{"compound": "PdPbBi", "space_group": "I4mm", "method": "PBE+D3(BJ)", "density of states at the Fermi level [states/eV per atom]": 0.413, "mean Fermi velocity [10⁵ m/s]": 8.747}
{"compound": "titanium molybdenum sulfide TiMoS4", "space_group": "P-6m2", "system": "6 GPa", "method": "rev-vdW-DF2", "density of states at the Fermi level [states/eV per atom]": 0.301}
{"compound": "titanium nickel silicide Ti3NiSi4", "space_group": "Pm", "system": "7.5 GPa", "method": "DFT-r2SCAN", "density of states at the Fermi level [states/eV per atom]": 0.436}
{"compound": "TiNbGeSi3", "space_group": "C2", "system": "-1% uniaxial deformation along [100]", "method": "DFT-r2SCAN", "density of states at the Fermi level [states/eV per atom]": 0.250}
{"compound": "ZrPbS", "space_group": "P4/nmm", "method": "DFT-r2SCAN", "remark": "doubtful", "density of states at the Fermi level [states/eV per atom]": 0.307}
{"compound": "tungsten aluminum nitride W2AlN", "space_group": "P63/mmc", "method": "DFT-PBE", "density of states at the Fermi level [states/eV per atom]": 0.483}
{"compound": "ordered Sn0.5Ge0.5", "space_group": "P63/mmc", "method": "DFT-PBEsol", "density of states at the Fermi level [states/eV per atom]": 0.519, "shear modulus (Hill average) [GPa]": 13.64, "Young's modulus (Hill average) [GPa]": 37.66, "energy relative to the C2/m structure [meV/atom]": 59.50}
{"compound": "Ga2Sb2SeS2Te3", "system": "two-dimensional (2D) nanosheet", "method": "DFT-PBEsol", "remark": "doubtful", "density of states at the Fermi level [states/eV per atom]": 0.407}
{"compound": "BiInSb2Te6", "space_group": "R3m", "system": "at 0.5 GPa", "method": "PBE+D3(BJ)", "density of states at the Fermi level [states/eV per atom]": 0.026}
{"compound": "NiAs-type NiTe", "method": "DFT-r2SCAN", "density of states at the Fermi level [states/eV per atom]": 0.568, "mean Fermi velocity [10⁵ m/s]": 5.044}
{"compound": "Tl5Ga3 intermetallic", "space_group": "C2/m", "method": "DFT-PBE", "density of states at the Fermi level [states/eV per atom]": 0.510}
{"compound": "Ta2MoHg intermetallic", "space_group": "Fm-3m", "method": "DFT-PBEsol", "remark": "doubtful", "density of states at the Fermi level [states/eV per atom]": 0.253}
{"compound": "chromium manganese telluride CrMn3Te4", "space_group": "C2/m", "method": "DFT (LDA)", "density of states at the Fermi level [states/eV per atom]": 0.590, "spin polarisation near the Fermi level [%]": -41.93, "largest spin moment on one atom [μB]": 3.080}
{"compound": "zeta′-Ag2Ga", "system": "1.5 GPa", "method": "DFT-PBE", "remark": "doubtful", "density of states at the Fermi level [states/eV per atom]": 0.344}
{"compound": "TaMoS2Se2", "space_group": "P3m1", "system": "4.5 GPa", "method": "DFT (LDA)", "density of states at the Fermi level [states/eV per atom]": 0.512}
{"compound": "Ag4CuNiSn2", "space_group": "P-4m2", "method": "TPSS", "density of states at the Fermi level [states/eV per atom]": 0.359}